amorphous oxide of Ga and Zn in the atomic ratio 1:1, O atom (neighbours Ga at 1.84 Å (which has 4 O), Ga at 1.86 Å (4 O), Ga at 1.94 Å (3 O); 3.18 Å from the defect) at an O vacancy (charge 0; the missing O was bonded to 2 Ga and 1 Zn; nearest metals Zn at 1.6 Å, Ga at 1.6 Å, Ga at 2.7 Å, Zn at 3.7 Å and Ga at 3.7 Å) / DFT (r2SCAN) (remark: not checked against measurements; a learned potential made the glass; with the core hole its sign may differ) / initial-state O 1s binding-energy shift (relative to its element's mean in the defect-free film): -0.21 eV / initial-state O 1s binding-energy shift (relative to the same atom without the defect): -0.46 eV